Simulation summary

PET-MAD-S 1.6 (machine-learned potential) predicts that monoclinic Pd$_{5}$Al intermetallic (space group No. 12) (on the lattice of Pd5Sn) (remark: without LO-TO splitting) has a maximum zone-center phonon frequency (no LO-TO splitting) of 194 cm-1. DFT-r2SCAN predicts that tetragonal BaVNiP$_{2}$ (barium vanadium nickel phosphide) (space group No. 119) (+1.6% biaxial strain in the (110) plane) (remark: without LO-TO splitting) has a maximum zone-center phonon frequency (no LO-TO splitting) of 403 cm-1.